According to r²SCAN+rVV10, Ru2OsP12 in P1 (remark: doubtful: it includes the strain energy of another functional's geometry) has a formation energy of -0.52 eV per atom.
At the HSE06 level, Pd-site Zn (Zn_Pd) in SrRhPdP2 in I-4m2 (1 out of 5) shows a density of states within about 0.4 eV of the Fermi level of 0.419 states/eV per atom.
According to r²SCAN, a thin (010)-oriented layer of Ca2PdAu (approximately 9 Å thick, indexed in the ordered unit cell, with Zn on the outermost Au sites) has a density of states within about 0.2 eV of the Fermi level of 0.461 states/eV per atom.
At the HSE06 level, the (100) surface of CaFeNiSi2 in I-4m2 (7.7 Å film) shows a work function of 3.99 eV.
According to PBEsol, a substitutional Cr impurity (Cr_B) (7-fold site) in alpha-rhombohedral B (1 out of 48) has a net spin moment of the cell of 3 μB and a largest spin moment on one atom of 2.241 μB.
According to SG4, a freestanding sheet of Hf2Sn3Se10 in C2/m (2 layers thick) has a density of states within about 0.2 eV of the Fermi level of 0.306 states/eV per atom.
According to BEEF-vdW, the (10-10) surface of CaAgBi in P63mc (16.7 Å thick film) has a work function of 4.16 eV.
According to MS-PBEl, La2Ni3Pd2Au2 in Fmm2 (remark: doubtful: it includes the strain energy of another functional's geometry) has an energy of mixing from La2Ni3Pd4 and La2Ni3Au4 in the Fmmm structure of -22.26 meV/atom.